At the r2SCAN level, InAlP2 in space group P-4m2 doped to 3.4×10²⁰ cm⁻³ with S on the P sublattice (1.56% of sites) (ordered alloy, neutral dopants in a periodic supercell, undoped r2SCAN lattice parameters, without SOC) (remark: not checked against measurements) shows a number of free electrons donated by each dopant atom of 1.